Within RPBE ΔSCF on r²SCAN+rVV10 geometries, a surface Ir atom (bonded to 9 Ir, and to C of the adsorbate; 1.1 Å below the adsorbate-free surface's top heavy atom) beside reacted COS (split into CO (on Ir) and S (on Ir)) on Ir(111), with a quarter layer of O in fcc hollows (2×2) (coverage 0.98 per nm²) (remark: its lab check passed, but had no case like this; other products may be lower) is found to have an Ir 4f7/2 core-electron binding energy (CEBE) from EF on a scale anchored to one measured line of 60.90 eV and a XPS chemical shift of Ir 4f7/2 from the substrate component of 0.09 eV.